DFT results

Within r2SCAN meta-GGA, Cd12As7Te2 (space group C2/m, monoclinic) is found to have an average volume per atom of 27.8 A^3/atom.
La3N4H3 (space group R3m, rhombohedral) was studied in r2SCAN meta-GGA, where its shear modulus G equals 29 GPa and its Young's modulus equals 79 GPa.